First-principles data

compound; symmetry; system; functional; remark; result
S12A7; No. 82; -; hybrid DFT (HSE06); -; "computed E_g (direct) 2.84 eV; computed E_g (with SOC) 2.82 eV"
CsGaO6Ti2; No. 71; -; hybrid DFT (HSE06); -; computed energy band gap 4.73 eV
HgGaO2; P2/m; -; r2SCANh; -; average volume per atom 15.3 Å³/atom
dihafnium nitride(011); No. 58; -; DFT (r2SCAN); -; γ_surf 2.42 J/m^2
CdS3Sr2; No. 164; -; r2SCAN+rVV10; -; net magnetization 0.00 μB/atom
C7PtRe2W6; No. 164; -; DFT (r2SCAN); -; "surface energy of the most stable facet and termination in the C-rich limit 1.84 J/m^2; work function of the most stable termination of the lowest-energy surface in the C-rich limit 5.56 eV"
LuGaS2; R-3m; -; HSE06+D3; -; average volume per atom 22.8 Å³/atom
sodium aluminate; No. 9; -; hybrid DFT (HSE06); -; average volume per atom 12.2 Å³/atom
Co8Ge; No. 12; -; RPBE; on (001); "potential of zero charge (RPBE) -0.45 V; electrochemical double layer capacitance per unit area at the RPBE level 18.6 μF/cm²"
GeO6Ti2; No. 60; -; DFT (r2SCAN); -; average volume per atom 9.8 Å³/atom
NbPrRu2; No. 123; -; DFT (r2SCAN); -; formation energy from the elements -0.18 eV atom⁻¹
CaGeO4Pb(100); No. 62; -; r2SCAN+rVV10; -; VBM depth below vacuum 5.24 eV
Co3Li5Ni2O10; No. 2; -; DFT (r2SCAN); the magnetic order is undecided; "maximum on-site magnetic moment 0.91 μ_B; saturation magnetisation μ_0M_s 0.00 T; E(lowest non-FM order) − E(FM) -1 meV per magnetic atom"
YB3O6; Ibam; -; hybrid DFT (HSE06); -; average volume per atom 9.8 Å³/atom
GaN4PZn2; No. 82; -; DFT (r2SCAN); -; computed energy band gap 2.87 eV
Ni(HCO3)2; No. 14; -; r2SCAN+U; -; average volume per atom 9.1 Å³/atom
B3C3Y; No. 223; -; hybrid DFT (HSE06); -; "computed E_g (direct) 2.30 eV; computed E_g (with SOC) 1.02 eV; crystallographic density D_x 4.79 g cm⁻³; E_compound − E_competing phases 292 meV/atom"
Mo11O48PdTa12; No. 42; -; r2SCAN+U; the magnetic order is undecided; "maximum on-site magnetic moment 1.75 μ_B; saturation magnetisation μ_0M_s 0.03 T; E(lowest non-FM order) − E(FM) -53.3 meV per magnetic atom"
Cd4Cs3NaTe6; No. 22; -; r2SCAN+rVV10; -; computed energy band gap 2.00 eV
GeKLiP4Zn; No. 82; face: (0 0 1); r2SCAN+rVV10, with faces that a learned potential relaxed and DFT didn't; -; nanoparticle formation energy ΔE_f at a size of 5 nm, using slab models relaxed only with a machine-learned interatomic potential -0.301 eV atom⁻¹
CuO5Ti2; No. 63; -; r2SCAN+U; -; "crystallographic density D_x 4.35 g cm⁻³; E_compound − E_competing phases 84 meV/atom"
FeOs; Pm-3m; -; DFT (r2SCAN); -; "maximum on-site magnetic moment 2.84 μ_B; saturation magnetisation μ_0M_s 0.00 T; Fermi-level spin polarization magnitude 0.00 %; E(lowest non-FM order) − E(FM) -125 meV per magnetic atom"
MgTe5Zn4; No. 156; -; hybrid DFT (HSE06); -; "computed E_g (direct) 2.29 eV; computed E_g (with SOC) 1.98 eV"
Al2O8SbTa; No. 44; -; r2SCAN+rVV10; -; formation energy from the elements -2.80 eV atom⁻¹